According to DFT-r2SCAN, CsTaN2 (I-42d, No. 122) has a formation energy from the elements of -1.16 eV atom⁻¹.

At the DFT-HSE06 level, CaY3Pt4Mg2 (C2, No. 5) shows a volume per atom of 21.7 A^3/atom.

At the HSE06+D3(BJ) level, InGaS3 (Cmc21) shows a volume per atom of 21.5 A^3/atom.

At the DFT-r2SCAN level, RbLiPtF6 (P312, No. 149) (remark: without LO-TO splitting) shows a highest-frequency Γ mode without LO–TO splitting of 592 cm^-1.